According to HSE06, a native O interstitial neighboring a Sn atom occupying a Hf lattice site in monoclinic HfO2 (remark: the host may rearrange around Sn_Hf–O_i(-4)) has a metastable transition level above valence band (-3/-4) of 4.28 eV and a metastable transition level below conduction band (-3/-4) of 1.41 eV. According to HSE06, a Ti atom occupying a Zr lattice site neighboring a Ca atom occupying a Zr lattice site in baddeleyite (ZrO2) has a metastable transition level above valence band (-1/-2) of 1.05 eV and a metastable transition level below conduction band (-1/-2) of 4.16 eV.